## Sn2AgAs3 (space group #9), face: (0 1 0)
RPBE results
remark: on (010)
PZC (RPBE): -0.35 V
RPBE electric double-layer capacitance: 12.5 μF/cm²

## Co4Mn3Ge (space group #139), face: (1 1 4)
RPBE results
remark: on (114)
PZC (RPBE): -0.34 V
RPBE electric double-layer capacitance: 21.0 μF/cm²

## Au7Pd5 (space group #12), face: (3 1 0)
RPBE results
remark: on (310)
PZC (RPBE): 0.42 V
RPBE electric double-layer capacitance: 13.7 μF/cm²

## Pd3S4 (space group Fd-3m), face: (1 0 0)
RPBE results
remark: on (100)
PZC (RPBE): 0.67 V
RPBE electric double-layer capacitance: 13.2 μF/cm²

## yuanjiangite (SnAu), face: (1 0 1)
RPBE results
remark: on (10−11)
PZC (RPBE): -0.44 V
RPBE electric double-layer capacitance: 16.3 μF/cm²

## NiGeSb (space group #61)
RPBE results
remark: on (010)
PZC (RPBE): -0.40 V
RPBE electric double-layer capacitance: 15.3 μF/cm²

## ZnRu4P2 (space group #123)
RPBE results
remark: on (001)
PZC (RPBE): -0.02 V
RPBE electric double-layer capacitance: 15.1 μF/cm²

## ZnPd4Si (space group #26)
RPBE results
remark: on (102)
PZC (RPBE): -0.11 V
RPBE electric double-layer capacitance: 16.7 μF/cm²